First-principles data

SnSSe in C2/c, sheet, 3 layers by mBEEF -> CBM depth below vacuum 5.30 eV